compound	symmetry	system	theory	ionization energy [eV]
Ca2FeO3Cl	P4/nmm	(1 0 1) slab, top layer O, then Fe, from the bulk band edges	r2SCAN+U	5.48
ZnCrF6 (zinc chromium fluoride)	R-3	(0001) slab, top layer a half-occupied layer of Zn, then 3 F, from the bulk band edges	HSE	11.03
In4As3P	Pmm2	(0 1 0) slab, top layer InAs, then InAs and InP, from the bulk band edges	HSE	5.22
double perovskite BaYCo2O5	Pmma	(1 0 1) slab, top layer a half-occupied layer of O, then O and O, from the bulk band edges	r²SCAN	4.19